Calculated properties

formula & system & functional & remark & infrared band strength per cell for out-of-plane polarisation [km/mol] \\
\hline
clean Si(111)-2×2 with adatoms & band of the Si-B stretch of BH2 bonded to Si (mixed with the motion of the slab's own bonds; one mode per cell) at the reacting site after the step BH3(g) → BH2* + H* (at an adatom and the nearest rest atom (bare Si and bare Si)), in-plane cell area of 1.5 nm² & PBEsol & not checked against measurements; the product may have lower forms & 0.2 \\
low-cristobalite SiO$_2$(101) (single-silanol coverage: 4.9 nm⁻²) & band of the bend of OH bonded to Si (the 3rd highest in wavenumber of 3 such; 3 modes per cell) at the reacting site after the step O-H* + Si(nPr)(OMe)3 → O-Si(nPr)(OMe)2* + MeOH, in-plane cell area of 1.6 nm² & rev-vdW-DF2 & not checked against measurements; the product may have lower forms & 170 \\